Relaxed structures from a DFT study of the gas-phase protolysis RuF5 + HI → RuF4I + HF

They can include metastable forms and fragments. Learned potentials proposed many of the starting structures.

The products' complex (5 F, 1 H, 1 I and 1 Ru atoms, quartet), relaxed in ωB97X-D3(BJ):
8
pbc="F F F"
Ru -0.134 -0.596 0.793
F 0.085 1.952 -2.223
F -0.73 1.057 0.165
F 0.958 0.291 1.967
F 0.143 -2.144 1.725
F -1.55 -1.382 -0.065
I 1.548 -0.976 -0.971
H -0.321 1.797 -1.391

The reactants' complex (5 F, 1 H, 1 I and 1 Ru atoms, quartet), relaxed in ωB97X-D3(BJ):
8
pbc="F F F"
Ru -0.163 -0.476 -0.29
F -0.221 0.568 -1.801
F -2.004 -0.433 -0.199
F 1.664 -0.255 -0.217
F -0.111 -1.353 1.325
F -0.088 -2.014 -1.236
I -0.337 1.883 1.164
H 1.26 2.08 1.255
